Formula & Space group & Theory & Result \\
\hline
HgNa$_2$O$_2$ & I4/mmm & r2SCAN & mean Na on-site force constant 57 N/m; mean Hg on-site force constant 251 N/m; mean O on-site force constant 158 N/m \\
Cu$_2$Li$_2$O$_9$S$_2$ & P4$_2$ & r2SCAN & mean Li on-site force constant 61 N/m; mean Cu on-site force constant 211 N/m; mean S on-site force constant 1230 N/m; mean O on-site force constant 352 N/m \\
F$_7$SbSr & P$\bar{1}$ & r2SCAN & mean Sr on-site force constant 112 N/m; mean Sb on-site force constant 825 N/m; mean F on-site force constant 150 N/m \\
Al$_{16}$Hf$_6$Pd$_7$ & Fm$\bar{3}$m & r2SCAN & mean Hf on-site force constant 155 N/m; mean Pd on-site force constant 147 N/m; mean Al on-site force constant 138 N/m \\